| Crystal | Space group | Theory | Computed band gap with spin-orbit coupling [eV] |
|---|---|---|---|
| strontium palladium indium antimonide Sr₂Pd₄In₃Sb | P4̄m2, no. 115 | DFT (r2SCAN) | 0.00 |